- Sr2Ag5Al3 [No. 21], cadmium replacing silver (site 4 of 4), substituted fraction x = 1/15: DFT (LDA) near-Fermi-level density of states (DOS, window half-width ≈ 0.4 eV) 0.379 states/eV per atom
- TaNb2CN2 [No. 156], neutral antisite niobium on the tantalum sublattice (site 2 of 2), 48-atom supercell: hybrid DFT (HSE06) near-Fermi-level density of states (DOS, window half-width ≈ 0.4 eV) 0.242 states/eV per atom
- La4Pd2Sn5 [No. 12]: SOGGA near-Fermi-level density of states (DOS, window half-width ≈ 0.4 eV) 0.540 states/eV per atom
- Hf4SnC2As [No. 187], neutral tin interstitial, 32-atom supercell: DFT-PBEsol (remark: doubtful: the average over energy may be far from the value at the Fermi level itself, and can even change the other way) near-Fermi-level density of states (DOS, window half-width ≈ 0.4 eV) 0.359 states/eV per atom